Simulation summary

According to r²SCAN, the (111) surface of ScPt5Si (P4/mmm) has an E_vac − EF of 4.93 eV.
According to r²SCAN, the (101) surface plane of B2 Be1 Si1 (#141) has an E_vac − EF of 4.33 eV.
At the r²SCAN level, the (101) surface of Ba2SrSi4 (P42/mnm) shows an E_vac − EF of 2.76 eV.
According to r²SCAN, the (041) surface plane of B1 Nb1 W2 (#63) has an E_vac − EF of 4.43 eV.
At the r²SCAN level, the (116) surface plane of Cr2 V1 (#139) shows an E_vac − EF of 3.95 eV.
According to RPBE, the (001) surface plane of Co1 Ru1 (#51) has an E_vac − EF of 4.65 eV.
At the r²SCAN level, the (101) surface plane of In1 Pd1 Sn1 (#131) shows an E_vac − EF of 4.27 eV.
At the r2SCAN+rVV10 level, the (111) surface plane of Cu1 Pt1 Zn2 (#225) shows an E_vac − EF of 4.44 eV.
According to r²SCAN, the (231) surface plane of Cu1 Pt4 (#87) has an E_vac − EF of 5.36 eV.
According to r²SCAN, the (112̄0) surface plane of Cs1 La3 Sn1 Te3 (#160) has an E_vac − EF of 3.03 eV.
According to r²SCAN, the (112̄0) surface plane of Al2 Hf2 Ir3 Li1 Ru2 Si1 Zr1 (#156) has an E_vac − EF of 3.70 eV.
At the r²SCAN level, the (101̄0) surface plane of Hf3 N1 Si3 Ta2 (#193) shows an E_vac − EF of 4.74 eV.
At the r²SCAN level, the (031) surface plane of Co2 Ni1 Si6 (#71) (spin-restricted) shows an E_vac − EF of 5.12 eV.
According to GGA-PBEsol, the (101̄0) surface plane of In1 N1 Sc2 (#194) has an E_vac − EF of 3.54 eV.
At the r²SCAN level, the (211) surface plane of Ca3 O1 Sb1 (#221) shows an E_vac − EF of 2.82 eV.
At the r²SCAN level, the (010) surface plane of CrB-type HfAl (#63) shows an E_vac − EF of 4.67 eV.
At the r²SCAN level, the (111) surface of Cs3Ge13Si4 (Fd-3m) shows an E_vac − EF of 3.81 eV.
At the r2SCAN+rVV10 level, the (211) surface of Sc3Nb3Os8Sn2 (Pm-3m) shows an E_vac − EF of 4.21 eV.
At the r²SCAN level, the (011̄2) surface plane of Au1 N2 Re1 (#166) shows an E_vac − EF of 5.32 eV.
At the r²SCAN level, the (110) surface plane of Al3 Sr1 (#63) shows an E_vac − EF of 3.01 eV.
At the r²SCAN level, the (100) surface of CoNi7Si8 (P-1) (no spin) shows an E_vac − EF of 4.69 eV.
According to r²SCAN, the (0001) surface plane of C1 K1 O2 Ti2 (#194) has an E_vac − EF of 2.65 eV.
At the r²SCAN level, the (001) surface plane of Mn1 Pd2 (#62) shows an E_vac − EF of 4.21 eV.
According to r2SCAN+rVV10, the (202̄1) surface plane of Bi2 Tl1 (#191) has an E_vac − EF of 3.81 eV.